Simulation summary

Calculations on a Cl atom (bonded to Cl, and to N and Hf of the surface) of intact adsorbed Cl2 on aminated (001)-oriented monoclinic HfO₂ with surface densities of 3.8 nm⁻² for bridging NH₂ and 3.8 nm⁻² for bridging OH (adsorbate coverage of 0.95 per nm²) with PBEsol ΔSCF on r2SCAN+rVV10 geometries (remark: its lab check passed, but had no case like this; the surface is metastable, as it has a lower form; at best metastable, as a reacted form is lower; a bond of the surface opens; less sure, as electrons probably drifted into a level that the hole pulls down) yield a Cl 2p3/2 BE (vs. E_vac of the adsorbate-free surface, one-point calibration to experiment) of 204.30 eV.